First-principles data

| crystal | symmetry | system | theory | remark | result | experiment |
|---|---|---|---|---|---|---|
| cubic Ba2ZrSnO6 | Fm-3m | Cl(O) defect, 1/24 substitution | GGA-PBE | - | ΔE_sub 5.0 eV | - |
| trigonal SnGe2SeTe2 | P3m1 | - | r²SCAN+rVV10 | doubtful: the k-points may have missed a band edge, or a crossing of bands | calculated width of the largest electronic gap close to E_F 0.679 eV; calculated highest occupied to lowest unoccupied eigenvalue gap 0.679 eV | - |
| Y3ScIn4Al4N12 | P3m1 | neutral N vacancy (site 1 of 6), 24-atom cell, from the pure elements | GGA-PBE | doubtful: it includes the strain energy of another functional's geometry | formation energy 3.7 eV | - |
| trigonal Ag4BrI3 | P3m1 | Se(I) defect (site 1 of 3), 1/12 substitution | GGA-PBEsol | doubtful: the moment doesn't fit the electron count, so bands are partly filled on this k-mesh | net μ_spin per cell 0.522 μB; largest local magnetic moment (spin contribution) 0.088 μB | - |
| orthorhombic ZrTiSi2 | Pmn21 | (100)-oriented surface, d_slab = 3.7 Å | GGA-PBE | - | mean nearest-neighbor separation 2.523 Å; height difference between the highest and lowest nuclei in the film 2.107 Å; min. internuclear distance 2.407 Å | - |
| BiSb3Se4Te2 | - | Bi(Se)^0 defect (site 2 of 4) in a sheet, relative to the pure elements, supercell of 20 atoms | GGA-PBEsol | - | formation energy 1.0 eV | - |
| tetragonal Pb2AlTaO6 | P4/mmm | Cl(O) defect (next to 1 Al and 1 Ta), 1/18 substitution | GGA-PBE | - | a-axis lattice constant 3.885 Å; c-axis length 9.476 Å; average distance from the dopant site to its 2 nearest neighbors 2.783 Å; atomic volume change ΔΩ/Ω_0 13.84 % | - |
| orthorhombic TaMo | Cmmm | - | PET-OMAD-S (machine-learned potential) | - | E_f -0.1 eV atom⁻¹ | - |
| YRe2SiC | Cmcm | - | MS2 | - | density of states within about 0.4 eV of the Fermi energy 0.496 states/eV per atom | - |
| tetragonal ruthenium dioxide (RuO2) | P42/mnm | (100)-oriented surface, d_slab = 11.2 Å | GGA-PBE | - | density of states within about 0.2 eV of the Fermi energy 0.589 states/eV per atom | - |
| marcasite-type FeP2 | Pnnm | (010) surface, 16.9 Å film | r²SCAN | doubtful | E_surf 1.8 J m-2 | - |
| orthorhombic CdHg2S3 | Cmc21 | - | GGA-PBE | - | energy of mixing ΔE_mix (reference states: CdS and HgS, both in space group P63mc) 3.428 meV atom⁻¹ | - |
| rhombohedral cadmium metastannate (CdSnO3) | R32 | - | MACE-MPA-0 (machine-learned potential) | - | bulk modulus 138 GPa | CdSnO3 (phase not stated): bulk modulus = 185 GPa |
| MgMn | Pm-3m | Cu substituting for Mn, 1 in 16 | r²SCAN | - | a-axis lattice constant 3.275 Å; average distance from the dopant site to its 8 nearest neighbors 2.751 Å; atomic volume change ΔΩ/Ω_0 -0.700 % | - |
| trigonal Ti3NbAl2C2 | P3m1 | - | r²SCAN | - | density of states within about 0.2 eV of the Fermi energy 0.333 states/eV per atom | - |
| monoclinic Al2B2As3Sb | Cm | (010)-oriented surface, d_slab = 5.6 Å | SevenNet-l3i5 (machine-learned potential) | - | E_surf 0.5 J m-2 | - |
| vulcanite (copper monotelluride) | Pmmn | free-standing 2D crystal, 2-layer slab | r²SCAN+D4 | - | calculated electronic band gap 0.0 eV | - |
| MgCd2SeTe2 | P3m1 | Bi substituting for Se, 1 in 4 | r²SCAN | - | net μ_spin per cell 1 μB; largest local magnetic moment (spin contribution) 0.309 μB | - |
| orthorhombic NaLiBa2Ca4N2 | Amm2 | - | PET-OMAD-S (machine-learned potential) | - | atomic volume 32 Å^3/atom | - |
| trigonal TiWN | P3m1 | (11-20)-oriented surface, d_slab = 4.5 Å | PET-MAD-S 1.6 (machine-learned potential) | - | E_surf 3.0 J m-2 | - |
| monoclinic PtPdNi2Si4 | Pm | Ni(Pd)^0 defect, 32 atoms per supercell | GGA-PBE | - | mean radial shift ⟨Δr⟩ of the defect's first neighbours (negative if inward) -0.062 Å; displacement d_max of the most displaced host atom 0.106 Å | - |
| orthorhombic Na5LiC6 | Imm2 | - | HSE06@PBE | - | calculated electronic band gap 4.7 eV | - |
| hexagonal Nb2CO | P-62m | - | MACE-MPA-0 (machine-learned potential) | - | arithmetic mean of the Voigt and Reuss shear moduli 61.00 GPa; polycrystalline Young's modulus (Hill) 166.4 GPa; C11 279.2 GPa; C12 193.6 GPa; C13 140.4 GPa; C33 328.1 GPa | - |
| monoclinic Ni2Cu3 | C2/m | - | GGA-PBE | - | min. internuclear distance 2.510 Å | - |